{"compound": "KErIn₂I₆", "space_group": "R3, rhombohedral", "method": "r2SCAN+rVV10", "electron effective mass in the ab plane [m0]": 2.4, "m_e* along c [m0]": 1.6}
{"compound": "C₅H₅N₅O₅", "space_group": "C2/c, monoclinic", "method": "r2SCAN+rVV10", "electron effective mass at 12° from the a axis [m0]": 1.9, "effective electron mass at 12° to the ab-plane normal [m0]": 3.8, "m_e*[010] [m0]": 7.3}
{"compound": "C37H28O4", "space_group": "I-4", "method": "r2SCAN+rVV10", "electron effective mass in the ab plane [m0]": 12, "m_e* along c [m0]": 8.9}
{"compound": "AgCu₅F₁₂", "space_group": "P1̄, triclinic", "method": "DFT (r2SCAN)", "electron effective mass m_e* (8° off the b-axis) [m0]": 6.4, "electron effective mass at 8° from the a axis [m0]": 42}
{"compound": "BiGeF7", "space_group": "P21", "method": "DFT (r2SCAN)", "m_e*[010] [m0]": 0.70, "electron effective mass at 22° from the normal to the bc plane [m0]": 0.72, "electron effective mass along a direction 10° from [101̄] [m0]": 2.0}
{"compound": "Cs₂MoBrCl₅", "space_group": "I4mm, tetragonal", "method": "r2SCAN+U+rVV10", "electron effective mass in the ab plane [m0]": 2.0}
{"compound": "high-pressure hexagonal lithium carbonate", "method": "DFT (r2SCAN)", "electron effective mass in the ab plane [m0]": 1.8, "m_e* along c [m0]": 0.99}
{"compound": "Na₃Tl₃MnBr₈", "space_group": "R3̄m, rhombohedral", "method": "r2SCAN+U+rVV10", "electron effective mass in the ab plane [m0]": 0.64, "m_e* along c [m0]": 0.53}
{"compound": "SrAc₂H₈", "space_group": "Immm, orthorhombic", "method": "DFT (r2SCAN)", "conduction-band effective mass along a [m0]": 0.74, "m_e* along c [m0]": 0.81, "m_e*[010] [m0]": 1.2}
{"compound": "PbNbF₆", "space_group": "C2/m, monoclinic", "method": "DFT (r2SCAN)", "effective electron mass at 25° to the ab-plane normal [m0]": 6.5, "m_e*[010] [m0]": 8.2, "electron effective mass along a direction 4° from [101̄] [m0]": 12}
{"compound": "Ga₂₇As₂₅N₂", "space_group": "P1, triclinic", "method": "DFT (r2SCAN)", "electron effective mass along a direction 15° from [11̄1̄] [m0]": 0.064, "conduction-band effective mass normal to that direction [m0]": 0.060}
{"compound": "Rb₂LiRuBr₆", "space_group": "C2/m, monoclinic", "method": "r2SCAN+rVV10", "m_e*[010] [m0]": 2.5}